DFT results

Formula & Case & Method & Remark & Result \\
\hline
LaNb on amorphous SiO2 & - & r2SCAN with HSE06 band edges & a learned potential made the glass; doubtful & hole injection barrier 6.153 eV \\
β-BaCu$_{4}$S$_{3}$ (010)/InSe (0001) (P6$_{3}$/mmc) heterostructure & - & r2SCAN+rVV10 with HSE06 band edges & - & E$_{v}$(BaCu$_{4}$S$_{3}$) - E$_{v}$(InSe) 1.06 eV; E$_{c}$(BaCu$_{4}$S$_{3}$) - E$_{c}$(InSe) 0.80 eV \\
cubic RhSi (110) with an orthorhombic Y$_{4}$C$_{5}$ (010) overlayer & - & r2SCAN+rVV10 & - & ideal work of separation 3.10 J/m2; shortest nearest-neighbour distance across the interface 1.84 Å; contact potential V$_{c}$ -1.97 eV \\
Pd (111)–Pt-terminated PtCoO$_{2}$ (0001) (delafossite type) interface & - & r2SCAN+rVV10 & - & ideal work of separation 4.84 J/m2; interfacial work of adhesion (bounded above by 2γ of the metal) 3.78 J/m2; contact angle θ 0 degrees; interface spacing 2.32 Å \\
tetragonal MnGa (001) with a cubic Ba$_{3}$SnO (100) overlayer & - & r2SCAN+rVV10 & - & ideal work of separation 1.72 J/m2; shortest nearest-neighbour distance across the interface 3.59 Å; contact potential V$_{c}$ -2.18 eV \\
InSb/Hg$_{0.125}$Cd$_{0.25}$Mg$_{0.625}$Te heterojunction, (110) orientation, at the in-plane lattice constant of InSb & - & HSE06+SOC & this method failed a lab check: barrier for electrons & E$_{c}$(Hg$_{0.125}$Cd$_{0.25}$Mg$_{0.625}$Te) - E$_{c}$(InSb) 0.810 eV \\
monoclinic XeF$_{3}$ (010) with a tetragonal InGaAs$_{2}$ (100) [zincblende (110)] overlayer & - & r2SCAN+rVV10 & - & ideal work of separation 1.78 J/m2; shortest nearest-neighbour distance across the interface 1.78 Å; dipole-induced potential shift at the interface -0.79 eV \\
cubic V$_{3}$Si (111) with an orthorhombic ZrPtGe (001) overlayer & - & r2SCAN+rVV10 & - & ideal work of separation 4.38 J/m2; shortest nearest-neighbour distance across the interface 2.47 Å; contact potential V$_{c}$ 0.58 eV \\
In3Cu on amorphous HfO2 & - & r2SCAN with HSE06 band edges & a learned potential made the glass; doubtful & hole injection barrier 3.807 eV \\
P_(Ge,Si) at the NiSi$_{0.5}$Ge$_{0.5}$(10$\bar{1}$)/Si$_{0.5}$Ge$_{0.5}$(111) interface & 1.88×10¹⁴ atoms/cm² & DFT-r2SCAN & an idealized interface; this method failed its lab check & E$_{rel}$ (Si site, Si$_{0.5}$Ge$_{0.5}$ interior, main interface site = 0) 1.48 eV; E$_{rel}$ (Ge site, Si$_{0.5}$Ge$_{0.5}$ interior, main interface site = 0) 1.41 eV; relative energy (Ge-site substitution in the 6th Si$_{0.5}$Ge$_{0.5}$ atomic layer vs. main interfacial site) 1.37 eV; energy to move the dopant from the main interface site to the Si site in the third atomic layer of Si$_{0.5}$Ge$_{0.5}$ 1.22 eV; energy of the Ge-site substitutional defect in the first atomic layer on the Si$_{0.5}$Ge$_{0.5}$ side, relative to the primary interface site 0.87 eV; energy of the Ge-site substitutional defect in the first atomic layer on the NiSi$_{0.5}$Ge$_{0.5}$ side, relative to the primary interface site 0.00 eV \\
trigonal Ge$_{2}$As$_{2}$Te$_{5}$ (0001) with a cubic RuAl (111) overlayer & - & r2SCAN+rVV10 & this method failed a lab check: work of separation & ideal work of separation 2.93 J/m2 \\
tetragonal AgAlS$_{2}$ (110) with a rhombohedral CaSnF$_{6}$ (01$\bar{1}$2) overlayer & - & r2SCAN+rVV10 & - & ideal work of separation 0.63 J/m2; shortest nearest-neighbour distance across the interface 1.73 Å; dipole-induced potential shift at the interface -0.44 eV \\
cubic Co$_{3}$O$_{4}$ (110) with an α-Ta (110) overlayer & - & r2SCAN+rVV10 & - & shortest nearest-neighbour distance across the interface 2.06 Å; dipole-induced potential shift at the interface -0.31 eV \\
tetragonal NbRu (101) with a cubic HoTe (100) overlayer & - & r2SCAN+rVV10 & - & ideal work of separation 2.11 J/m2; shortest nearest-neighbour distance across the interface 2.65 Å; contact potential V$_{c}$ -1.20 eV \\
chalcopyrite AgAlTe$_{2}$ (101) with a tetragonal AgGaS$_{2}$ (101) overlayer & - & r2SCAN+rVV10 & - & ideal work of separation 0.66 J/m2; shortest nearest-neighbour distance across the interface 2.32 Å; dipole-induced potential shift at the interface -0.06 eV \\
hexagonal LiO (10$\bar{1}$0) with a tetragonal TiAl (101) overlayer & - & r2SCAN+rVV10 & this method failed a lab check: work of separation & ideal work of separation 5.89 J/m2 \\